DFT results

* C11b WSi2: r²SCAN (remark: doubtful: it includes the strain energy of another functional's geometry) energy relative to the P6222 structure -71.15 meV/atom